At the DFT (r2SCAN) level, CsRh2S2 in I4/mmm shows a density ρ of 6.02 g cm⁻³, a decomposition energy (negative if stable) of 136 meV per atom, a cohesive energy of the solid of 4.13 eV per atom and an electronic density of states at the Fermi level N(E_F) of 0.70 per eV per atom. At the r2SCAN+rVV10 level, Ca3SbP in Pm-3m shows a density ρ of 2.95 g cm⁻³, a decomposition energy (negative if stable) of 123 meV per atom and a cohesive energy of the solid of 3.76 eV per atom. At the r2SCAN+rVV10 level, Sr3NbSb3O in Pnma shows a density ρ of 4.75 g cm⁻³, a decomposition energy (negative if stable) of 61 meV per atom and a cohesive energy of the solid of 4.40 eV per atom. According to r2SCAN+rVV10, K2NiP2 in Cmcm has a density ρ of 2.77 g cm⁻³ and a cohesive energy of the solid of 3.35 eV per atom. At the r2SCAN+rVV10 level, SrAgP in P63/mmc shows a density ρ of 5.46 g cm⁻³, a decomposition energy (negative if stable) of -53 meV per atom and a cohesive energy of the solid of 3.78 eV per atom. According to r2SCAN+rVV10, thallium(I) tungstate in P-3m1 has a density ρ of 8.11 g cm⁻³, a decomposition energy (negative if stable) of 12 meV per atom and a cohesive energy of the solid of 5.25 eV per atom. As measured, Tl2WO4 (hexagonal) has a density of 7.854 g/cm³. According to r2SCAN+D4, LiSiON in Pca21 has a density ρ of 2.79 g cm⁻³ and a decomposition energy (negative if stable) of -13 meV per atom. At the r2SCAN+rVV10 level, CuAg3Al8 in P4/mmm shows a density ρ of 5.34 g cm⁻³, a decomposition energy (negative if stable) of 39 meV per atom, a cohesive energy of the solid of 3.66 eV per atom and an electronic density of states at the Fermi level N(E_F) of 0.32 per eV per atom.